DFT results

DFT-PBEsol gives Hf2ZrRuN4 (Pmmm) a density of states within about 0.2 eV of the Fermi level of 0.346 states/eV per atom.

DFT-PBE predicts that VMoTe4 (P2/m) (remark: doubtful) has a density of states within about 0.2 eV of the Fermi level of 0.633 states/eV per atom.

DFT-r2SCAN gives Fe2CoPd (P2/m) a density of states within about 0.2 eV of the Fermi level of 0.778 states/eV per atom, a mean Fermi velocity of 3.373 10⁵ m/s, a spin polarisation near the Fermi level of -64.65 % and a largest spin moment on one atom of 3.035 μB.

DFT-PBEsol predicts that MoRu3 (Pm-3m) has a density of states within about 0.2 eV of the Fermi level of 0.893 states/eV per atom, a mean Fermi velocity of 5.094 10⁵ m/s, a shear modulus (Hill average) of 179.6 GPa, a Young's modulus (Hill average) of 455.6 GPa, an elastic constant C11 of 482.8 GPa and an elastic constant C12 of 251.3 GPa.

DFT-PBEsol gives rutile platinic oxide (P42/mnm) a density of states within about 0.2 eV of the Fermi level of 0.490 states/eV per atom.

DFT-r2SCAN predicts that CoAg2Cu5 (P3m1) has a density of states within about 0.2 eV of the Fermi level of 0.390 states/eV per atom, a spin polarisation near the Fermi level of -27.37 % and a largest spin moment on one atom of 2.014 μB.

RPBE+D3 predicts that C15b MgCu4Sn (P = 4 GPa) (remark: doubtful) has a density of states within about 0.2 eV of the Fermi level of 0.144 states/eV per atom.

DFT-PBEsol gives Ni2Ge (dinickel germanide) (P63/mmc) a density of states within about 0.2 eV of the Fermi level of 0.609 states/eV per atom.

r²SCAN+rVV10 predicts that L12 Fe3Pd has a density of states within about 0.2 eV of the Fermi level of 0.957 states/eV per atom, a spin polarisation near the Fermi level of -74.25 % and a largest spin moment on one atom of 2.958 μB.

DFT-PBEsol predicts that MoCrB8 (C2/m) has a density of states within about 0.2 eV of the Fermi level of 0.101 states/eV per atom.

DFT-r2SCAN gives Fe3Rh (R-3m) a density of states within about 0.2 eV of the Fermi level of 0.407 states/eV per atom, a mean Fermi velocity of 5.498 10⁵ m/s, a spin polarisation near the Fermi level of -34.38 % and a largest spin moment on one atom of 2.848 μB.

DFT-PBE gives ScIrSi3 (I4mm) a density of states within about 0.2 eV of the Fermi level of 0.319 states/eV per atom.